First-principles data

formula; symmetry; case; method; theoretical electronic band gap [eV]
InLa2; P63/mmc; +2% equibiaxial strain in (0001); GGA-PBE; 0.00